Simulation summary

r²SCAN+SOC gives Zr substituting for Ti (14-fold site) in Ti4GeN2 (Cmcm) (1 in 24) (remark: doubtful: it includes the strain energy of another functional's geometry) a substitution energy E_sub of 0.41 eV.

HSE06 predicts that F substituting for O (site 5 of 7) in BaV2P4O14 (P-1) (1 in 28) (remark: doubtful: it includes the strain energy of another functional's geometry) has a substitution energy E_sub of 1.39 eV.